Calculated properties

We ran r²SCAN on Cd₂SnHg₃Te₆ [Cm, No. 8] (external pressure of 6 GPa) and found that its electronic DOS in a window of about ±0.4 eV centered on the Fermi energy is 0.277 states/eV per atom. We ran SevenNet-l3i5 (machine-learned potential) on Pd₇Au₂ [P-31m, No. 162] and found that its enthalpy of formation is -0.04 eV atom⁻¹. We ran r²SCAN on Sr₄Ru₂CoNiSi₄ [Aem2, No. 39] and found that its enthalpy of formation is -0.55 eV atom⁻¹. We ran GGA-PBEsol on Zr₅FeZn₄ [P4/mmm, No. 123] and found that its electronic DOS in a window of about ±0.2 eV centered on the Fermi energy is 0.499 states/eV per atom, its spin polarization near E_F is 10.67 %, its largest local magnetic moment (spin contribution) is 0.972 μ_B, its magnetocrystalline anisotropy energy (MAE, easy axis positive) is 0.002 meV/atom, its volumetric magnetocrystalline anisotropy K_mc (positive for easy axis, negative for easy plane) is 0.022 MJ/m³ and its orbital moment of the most magnetic element is 0.027 μ_B. We ran r²SCAN on NiPd₂Sn₄ [Cm, No. 8] ((010) plane strained biaxially by -1.5%) and found that its atomic volume is 19.5 Å3/atom. We ran r2SCAN+D3(BJ) on In₃Se₂S [P3m1, No. 156] (external pressure of 3 GPa) and found that its elastic stiffness coefficient c33 is 72.05 GPa, its elastic stiffness coefficient c44 is 19.01 GPa and its Poisson's ratio (Voigt–Reuss–Hill average) is 0.304. When Al4SnC2Se [P-6m2] (on the lattice of Sc4SnC2Se) is calculated with rSCAN, the computed band gap is 0.00 eV. We ran PET-MAD-S 1.6 (machine-learned potential) on BeCdGe₂As₄ [I-42m, No. 121] and found that its atomic volume is 22.5 Å3/atom.